{"formula": "cubic Nd6TbSe8", "sg": "Fm-3m, no. 225", "xc": "DFT (r2SCAN)", "remark": "4f moments left out", "net magnetic moment μ [μB/atom]": 0.00}
{"formula": "rhombohedral KZn4P3", "sg": "R-3m, no. 166", "xc": "r²SCAN+rVV10", "net magnetic moment μ [μB/atom]": 0.00}
{"formula": "MgHfO3", "sg": "R-3", "xc": "hybrid DFT (HSE06)", "net magnetic moment μ [μB/atom]": 0.00}
{"formula": "triclinic silver ditungstate", "sg": "P-1, no. 2", "xc": "r²SCAN+rVV10", "net magnetic moment μ [μB/atom]": 0.00}
{"formula": "cubic Zr3Ag", "sg": "Pm-3m, no. 221", "xc": "DFT (r2SCAN)", "net magnetic moment μ [μB/atom]": 0.00}
{"formula": "monoclinic Ba2GeAs2", "sg": "P21/c, no. 14", "xc": "r²SCAN+rVV10", "net magnetic moment μ [μB/atom]": 0.00}
{"formula": "hexagonal InTi3N2", "sg": "P63/mmc, no. 194", "xc": "DFT (r2SCAN)", "net magnetic moment μ [μB/atom]": 0.00}
{"formula": "cubic rhenium monosilicide", "sg": "P213, no. 198", "xc": "DFT (r2SCAN)", "net magnetic moment μ [μB/atom]": 0.00}
{"formula": "monoclinic Sr2CaCu6(BO3)6", "sg": "C2, no. 5", "xc": "r²SCAN+U", "net magnetic moment μ [μB/atom]": 0.00}
{"formula": "orthorhombic dithorium oxide phosphate", "sg": "Cmce, no. 64", "xc": "DFT (r2SCAN)", "net magnetic moment μ [μB/atom]": 0.00}
{"formula": "orthorhombic Ti2CuAl5", "sg": "Pbam, no. 55", "xc": "DFT (r2SCAN)", "net magnetic moment μ [μB/atom]": 0.00}
{"formula": "monoclinic Cs4V2O7", "sg": "C2/m, no. 12", "xc": "r²SCAN+rVV10", "net magnetic moment μ [μB/atom]": 0.00}
{"formula": "tetragonal TbZrPt6", "sg": "P4/mmm, no. 123", "xc": "DFT (r2SCAN)", "remark": "4f moments left out", "net magnetic moment μ [μB/atom]": 0.00}
{"formula": "monoclinic Sr2RuNbO6", "sg": "P21/c, no. 14", "xc": "DFT (r2SCAN)", "net magnetic moment μ [μB/atom]": 0.10}
{"formula": "monoclinic ordered NiGe0.25Si0.75", "sg": "P21/m, no. 11", "xc": "DFT (r2SCAN)", "net magnetic moment μ [μB/atom]": 0.00}
{"formula": "orthorhombic Cd5OS4", "sg": "Cmc21, no. 36", "xc": "r²SCAN+rVV10", "net magnetic moment μ [μB/atom]": 0.00}
{"formula": "rhombohedral ordered Mg0.5Hg0.5Te", "sg": "R3m, no. 160", "xc": "r²SCANh", "net magnetic moment μ [μB/atom]": 0.00}
{"formula": "monoclinic CaLaMnSbO6", "sg": "Pc, no. 7", "xc": "r²SCAN+U", "net magnetic moment μ [μB/atom]": 0.00}
{"formula": "tetragonal Ta2Co", "sg": "I4/mcm, no. 140", "xc": "DFT (r2SCAN)", "net magnetic moment μ [μB/atom]": 0.00}
{"formula": "magnesium metasilicate ilmenite", "xc": "DFT (r2SCAN)", "net magnetic moment μ [μB/atom]": 0.00}
{"formula": "monoclinic ordered Mg0.75Zn0.25O", "sg": "Cm, no. 8", "xc": "DFT (r2SCAN)", "net magnetic moment μ [μB/atom]": 0.00}
{"formula": "tetragonal Ag2CdSnTe4", "sg": "I-4, no. 82", "xc": "DFT (r2SCAN)", "net magnetic moment μ [μB/atom]": 0.00}
{"formula": "trigonal CaZn4Se5", "sg": "P3m1, no. 156", "xc": "hybrid DFT (HSE06)", "net magnetic moment μ [μB/atom]": 0.00}
{"formula": "hexagonal Rb2Te2", "sg": "P-62m, no. 189", "xc": "DFT (r2SCAN)", "net magnetic moment μ [μB/atom]": 0.00}